At the r2SCAN+rVV10 level, initially bare Si(100), with buckled dimers (p(2×2)), after adsorbing 5.1 Cl per nm² (1.18 nm² cell) shows a mean Bader charge of added Cl bonded to 1 Si of -0.76 e and a mean bonded Cl-Si interatomic distance, added Cl attached to 1 Si of 2.062 Å.